1. PdAg3 (Pmmn), (100) surface, 11.6 Å film: HSE06 vacuum work function 4.5 eV
2. Mg₂ScSn₃ (Cmmm), (100) surface plane, 9.0 Å thick: LDA vacuum work function 4.1 eV
3. Y3CBi (P4/mbm), (100) surface, 10.3 Å film: vdW-DF-C09 vacuum work function 1.9 eV
4. Ag₂Al (P4/nmm), (100) surface plane, 8.6 Å thick: PBEsol vacuum work function 4.2 eV
5. Sr₃Mg₂Zn₇ (C2/m), (100) surface plane, 9.3 Å thick: SG4 vacuum work function 3.0 eV
6. MnAg₃Se₄ (I4̄2m), (100) surface plane, 11.7 Å thick: AM05 vacuum work function 5.4 eV
7. Y₅Ag (P4/mmm), (101) surface plane, 13.6 Å thick: PBEsol vacuum work function 3.1 eV
8. TiTaIr₂ (P4/mmm), (110) surface plane, 6.1 Å thick: HISS vacuum work function 4.6 eV
9. Bi3AsSe2 (C2/c), (010) surface, 13.8 Å film: PBEsol vacuum work function 3.8 eV
10. Hf₅In (P6̄2m), (101̄0) surface plane, 14.1 Å thick: PBEsol vacuum work function 3.3 eV
11. GeSbTe₃, substitutional As impurity at the Ge site in a sheet, doped with 25% arsenic: HLE17 vacuum work function 6.2 eV
12. PtAuCuIn (I4̄m2), (100) surface plane, 4.0 Å thick: r²SCAN vacuum work function 4.5 eV
13. NpAs₂ (P4/nmm), (100) surface plane, 3.9 Å thick: r²SCAN vacuum work function 4.8 eV
14. Zr₃IrGa₅ (P6̄2m), (101̄0) surface plane, 5.7 Å thick: r²SCAN vacuum work function 3.7 eV
15. AgSn₄Sb₅ (I4/mmm), (001) surface plane, 15.0 Å thick: HSE06 (remark: doubtful) vacuum work function 4.4 eV
16. SrCu₂As₂, film with its surfaces parallel to the (100) planes, film thickness ~11 Å, plane indexed on the ordered lattice, Ag replacing the outermost Cu atoms: PBEsol vacuum work function 3.9 eV